When butanethiol adsorbed on OCH3-functionalized α-cristobalite SiO2(101) (4.9 groups nm⁻²) (1.63 nm² cell) is calculated with transition-state theory on optB88-vdW//r²SCAN+rVV10 (remark: not checked against measurements), the log10 of the first-order rate constant for molecular desorption in s⁻¹ at 150 °C is 11.0, the log10 of the first-order rate constant for molecular desorption in s⁻¹ at 250 °C is 12.2 and the log10 of the first-order rate constant for molecular desorption in s⁻¹ at 350 °C is 12.9.